Task: estimate the r2SCAN+rVV10 result for the band of the skeletal bend at CH bonded to two C and Hf (mixed with the skeletal bend at Hf bonded to five C, two N and O; bend of CH bonded to two C and Hf; the higher in wavenumber of 2 such; 2 modes per cell) at the reacting site before the step O-Hf(C5H5)(NMe2)2* → O-HfH(C5H5)(NMe2)* + MeN=CH2 (earlier: HfCp(NMe2)3 binds at O-H and loses NMe2 as HNMe2) on α-cristobalite SiO₂(101) surface with 4.9 single silanol groups per nm² (1.6 nm² supercell) (remark: such values missed their lab check in r2SCAN+rVV10).
Answer: intensity-weighted ⟨ν̃_harm⟩ 862 cm-1

Task: estimate the rev-vdW-DF2 result for adsorbed CH₃CCH on Si-terminated Mo₃Si(110) (remark: this method missed its lab check on binding energies).
Answer: ΔG of adsorption at 200 °C and a pressure of 10 Pa, harmonic adsorbate model -0.90 eV, ΔG of adsorption at 300 °C and a pressure of 10 Pa, harmonic adsorbate model -0.63 eV and ΔG of adsorption at 400 °C and a pressure of 10 Pa, harmonic adsorbate model -0.37 eV

Task: estimate the DFT-r2SCAN result for the bcc Mo(110) / bcc W(110) junction (the lowest in energy of 3 small samples, listed from the bottom up, strained by up to 0.3%, close-packed rows parallel, with about 25% of the atoms exchanged at random between the two interfacial planes) (remark: this method missed its lab check; the mixing is imposed, and needn't be stable).
Answer: interfacial work of adhesion between the Mo underlayer and the W overlayer, with the demixing contribution included 6.60 J/m²

Task: estimate the r2SCAN+rVV10 result for the polar o-phase of HfO₂ (Pca2₁) ((011) film, +2% biaxial strain, homogeneous switching via Pbcm with O crossing the cation planes).
Answer: anion switching displacement relative to the cations (mean) 0.732 Å and average effective charge carried by an anion during switching -2.06 e

Task: estimate the r2SCAN molecular dynamics result for one impact of a neutral 25 eV H atom on bare Cu(111) (incident along the normal, on a line that passes 0.71 Å from Cu at the top and 1.90 Å from Cu at the top, slab at 0 K) (remark: one trajectory, not a mean; leaves out the loss to the electrons, which may be larger).
Answer: minimum over time of the distance from the projectile to the nearest Cu atom 0.82 Å

Task: estimate the HSE06-D3(BJ)//r2SCAN+rVV10 result for the reaction SiH2Cl* → SiH2* + Cl* (decomposition of an adsorbed fragment; the group's Cl moves to a surface Si atom that is three or more bonds from its site, and its Si atom bonds to a surface Si atom that is two bonds from its site) at the two atoms of one dimer (Si-SiH2Cl and Si-Cl) on otherwise clean silicon (001) surface with 2×1 periodicity and a single phosphorus atom immediately below the reaction site (surface cell area 2.36 nm²) (remark: not checked against measurements; a state with two lone dangling bonds may have a lower, spin-polarized form; its electronic state is in doubt).
Answer: E_rxn -0.74 eV

Q: What does r2SCAN+rVV10 give for single Mg atom on S-deficient freestanding monolayer 1T-TiS₂, with a closest pair of S atoms removed from the top and bottom surfaces (remark: not checked against measurements; the empty opening is metastable; assumes that the spin changes freely)?
A: The through-plane migration barrier across the sheet from the landing site is 1.33 eV.

Q: What does ωB97M-V//ωB97X-D3(BJ) give for the gas-phase dissociative electron attachment e⁻ + EtCOMe → CH3CH2C(O)CH2 + H⁻ (parent molecule: 2-butanone) (remark: not checked against measurements)?
A: The thermochemical threshold at 0 K is 3.31 eV.

Task: estimate the transition-state theory on rev-vdW-DF2//r2SCAN+rVV10 result for the reaction [C4H9N]H* + HfCl4 → [C4H9N]HfCl3* + HCl at a full inhibitor layer of butylamine (bound by BuNH2 → C4H10N* + ½ H2; 6.1 per nm²), less one molecule per cell, on clean W(110) (in-plane cell area 1.48 nm², pressure of the gas 10 Pa) (remark: not checked against measurements; from a constrained structure, not a true saddle; the separated products may be too high; the top may be a constrained point on the way into the layer; with estimated vibrations).
Answer: lg(r_net / s⁻¹) per site, competing pathways excluded, T = 150 °C -23.8, lg(r_net / s⁻¹) per site, competing pathways excluded, T = 250 °C -19.5 and lg(r_net / s⁻¹) per site, competing pathways excluded, T = 350 °C -16.6

Q: What does r2SCAN + T-matrix and Boltzmann transport give for Mg on Ga's site in zinc-blende GaAs [F-43m] (charge -1, no free-carrier scattering, 1e20 defects/cm³) (remark: this method missed its lab check on dopants that give free carriers)?
A: The κ_L (300 K, defect mass perturbation only) is 37.0 W/m-K.

Q: What does transition-state theory on PBEsol give for one adsorbed iridium atom at a step with a triangular microfacet (B type) on the (0001) surface of ruthenium (remark: the same calculation in r2SCAN+rVV10 missed its lab check on barriers)?
A: The k_terrace per path for hopping (T = 25 °C) is 85 s⁻¹, the k_terrace per path for hopping (T = 100 °C) is 11000 s⁻¹, the k_terrace per path for hopping (T = 250 °C) is 2.8e+06 s⁻¹ and the k_terrace per path for hopping (T = 400 °C) is 6.1e+07 s⁻¹.

Task: estimate the ωB97X-D3(BJ) result for the reactant complex of the gas-phase ligand exchange NbI5 + AlH3 → NbHI4 + AlH2I (singlet).
Answer: r_Nb–I (bond cleaved in the reaction) 2.75 Å, Nb-I Mayer bond order (bond broken by the reaction) 0.94, r_Al–H (bond cleaved in the reaction) 1.60 Å, Al-H Mayer bond order (bond broken by the reaction) 0.94, Nb–H distance (bond formed in the reaction) 3.90 Å and MBO of the Nb–H bond that forms in the reaction 0.00

Task: estimate the DFT-r2SCAN result for an O atom (bonded to 4 In; 2.95 Å from the defect) at an O vacancy (charge +2; the missing O was bonded to 2 In and 1 Ga; nearest metals In at 2.5 Å, In at 2.6 Å, Ga at 2.9 Å, Ga at 3.1 Å and In at 3.5 Å) in amorphous InGaO_x (In/Ga = 3/1) (remark: such values missed their lab check; a learned potential made the glass).
Answer: nuclear quadrupole coupling constant C_Q of ¹⁷O 2.15 MHz and EFG tensor asymmetry 0.76

Task: estimate the RPBE + transition-state theory with r2SCAN vibrations result for diplatinum silicide (Pt₂Si) [I4/mmm] (ideal stoichiometry) (remark: the same calculation in r2SCAN missed its lab check on diffusion in compounds; a lower path may exist).
Answer: in-plane (basal) diffusion activation energy Q of Si at 300 °C (net atomic transport, not tracer) 3.01 eV, lg(D_⊥c/(cm²/s)) of Si, net-transport non-tracer diffusivity, T = 100 °C -42.6, lg(D_⊥c/(cm²/s)) of Si, net-transport non-tracer diffusivity, T = 300 °C -28.5 and lg(D_⊥c/(cm²/s)) of Si, net-transport non-tracer diffusivity, T = 400 °C -24.5

Task: estimate the r2SCAN on HSE06 geometries result for the point defect Fe_Ga in β-gallium(III) oxide [C2/m] (charge 0, spin 5/2, on the Ga site with 6 O at a mean 2.00 Å, about Cs symmetry, nucleus: Fe with 6 O at 1.96 to 2.12 Å, part of the defect and with the most spin).
Answer: Voronoi atomic spin population ρ 4.200 electrons

Task: estimate the DFT-r2SCAN result for a Zn atom (bonded to 4 O; 3.50 Å from the defect) at an O vacancy holding one H (charge -1; as H on metal; the missing O was bonded to 2 In and 2 Zn; nearest metals In at 1.6 Å, In at 1.9 Å, In at 2.5 Å, Zn at 2.5 Å and Zn at 2.8 Å) in amorphous In-Ga-Zn-O (In:Ga:Zn = 5:1:6) (remark: such values missed their lab check; a learned potential made the glass; it may ionize in a larger cell; metals trap two of the electrons, and in HSE06 such forms are almost never as stable as charge +1; includes a lasting rearrangement of the glass; the sign means little, as η is near 1).
Answer: ⁶⁷Zn NQCC (C_Q) 10.4 MHz and EFG tensor asymmetry 0.98